W substituting for Cu at the (211) twin boundary in θ-CuAl2, 1.36 solute atoms per nm²; PBEsol (remark: not checked against measurements; may include another fault beside the boundary); ΔE_seg, most stable site, referenced to the like site in bulk CuAl2 (negative for binding) -0.61 eV